Relaxed structures from a DFT study of one NH3 molecule in amorphous GeS2

They can include metastable forms, forms that only their symmetry keeps from distorting, and reference structures, such as a clean host or a free molecule. Many lattices were held, and may come from another functional. Learned potentials proposed many of the starting structures, and made any amorphous part.

A cell of the film (34 Ge and 68 S atoms), relaxed in r2SCAN+rVV10:
102
Lattice="13.7177 0.3392 -0.3942 0.3244 13.7285 0.0822 -0.3886 0.0841 14.7193" pbc="T T T"
S 10.054 8.128 0.138
S 12.831 10.078 0.133
S 2.277 10.889 0.164
S 13.009 2.283 0.392
Ge 4.905 7.508 0.39
S 2.848 6.615 0.647
S 6.829 6.449 0.688
S 10.277 4.511 0.91
Ge 8.591 13.336 0.886
S 2.697 0.653 1.013
Ge 8.525 3.131 1.165
S 13.028 6.602 1.285
S 9.446 11.367 1.338
S 4.474 3.525 1.393
Ge 11.908 8.545 1.384
Ge 0.59 0.297 1.5
S 9.68 1.198 1.474
S 6.291 0.303 1.574
S 5.157 9.3 1.708
Ge 3.366 5.237 2.298
S 11.071 3.909 2.706
S 0.56 12.509 2.945
S 7.492 3.778 3.05
Ge 11.667 13.47 3.09
S 1.633 4.346 3.393
S 9.26 6.862 3.352
S 11.829 9.268 3.475
Ge 0.355 6.158 3.653
S 4.85 6.225 3.652
Ge 6.376 0.228 3.799
Ge 9.334 4.711 3.897
S 4.548 1.461 4.117
S 1.525 8.005 4.133
S 6.163 11.832 4.236
S 11.993 1.491 4.465
S 10.592 11.88 4.513
Ge 11.024 7.489 4.556
S 8.059 1.019 5.006
S 12.696 6.05 4.967
Ge 3.507 7.435 5.014
S 3.849 9.687 5.364
Ge 9.461 12.979 5.992
S 9.593 4.389 6.088
S 6.772 6.887 6.238
Ge 12.35 0.441 6.343
Ge 4.586 1.748 6.31
Ge 6.214 11.855 6.44
S 0.166 11.997 6.404
S 10.169 8.08 6.528
S 2.428 2.211 6.588
S 6.069 3.423 6.721
S 3.276 6.209 6.869
Ge 8.819 6.331 6.919
S 4.846 10.141 7.102
S 8.27 11.484 7.193
Ge 5.357 5.47 7.27
S 10.774 13.857 7.546
S 5.808 13.804 7.574
S 13.293 1.701 7.968
Ge 1.775 1.101 8.406
Ge 0.955 11.593 8.426
S 1.526 9.443 8.601
S 2.804 12.757 8.823
S 13.416 5.051 9.135
S 9.024 6.319 9.136
S 10.382 3.196 9.187
S 5.329 5.82 9.481
S 12.004 8.47 9.56
S 13.104 12.004 9.65
S 2.644 2.443 9.954
Ge 7.358 5.227 10.176
Ge -0.008 9.543 10.22
S 7.157 2.995 10.415
Ge 12.007 3.963 10.468
Ge 12.984 6.73 10.538
S 9.635 13.734 10.505
Ge 9.215 2.211 10.786
S 12.912 2.074 11.286
S 1.237 7.085 11.76
S 11.602 5.618 11.915
Ge 2.319 1.747 12.044
S 7.824 6.25 12.125
S 0.811 9.042 12.235
S 9.631 10.67 12.287
S 1.711 13.461 12.385
Ge 9.779 12.874 12.546
S 4.416 5.278 12.683
S 9.858 2.822 12.858
S 4.33 1.743 13.025
Ge 11.735 1.671 13.132
Ge 11.331 9.04 13.117
S 1.458 3.463 13.228
S 4.297 8.639 13.154
S 7.865 13.592 13.409
S 11.744 13.223 13.55
Ge 6.435 5.292 13.566
Ge 3.557 3.638 13.939
S 4.868 12.229 13.865
S 6.883 3.167 14.057
Ge 2.779 12.89 14.236
Ge 8.193 10.123 14.333
Ge 4.001 10.323 14.566
